First-principles data

CuAgIn2Te4 in Pm, 1 + 1 superlattice by DFT-r2SCAN → density 5.843 g/cm³, mean distance to the nearest neighbour 2.685 Å, lattice constant a 6.368 Å, lattice constant b 4.517 Å, lattice constant c 9.005 Å, β of the conventional cell 90.03 °
molybdenum tungsten germanide MoWGe$_4$ in Cmme, (2,2) superlattice by DFT-r2SCAN → density 10.48 g/cm³, mean distance to the nearest neighbour 2.665 Å, lattice constant a 4.699 Å, lattice constant b 8.183 Å, lattice constant c 9.398 Å, mean distance from W to its 10 nearest neighbours 2.712 Å
sodium lithium scandium sulfide NaLiSc$_2$S$_4$ in P3m1, (1,1) superlattice by DFT-r2SCAN → density 2.661 g/cm³, mean distance to the nearest neighbour 2.632 Å, lattice constant a 3.715 Å, lattice constant c 12.96 Å, mean distance from Na to its 6 nearest neighbours 2.835 Å, mean distance from Li to its 6 nearest neighbours 2.749 Å
Cu4 Ge1 S3 Se3 Ti1 in Cm, (1,1) superlattice by DFT-r2SCAN → density 4.926 g/cm³, mean distance to the nearest neighbour 2.292 Å, lattice constant a 6.719 Å, lattice constant b 11.36 Å, lattice constant c 6.592 Å, β of the conventional cell 108.4 °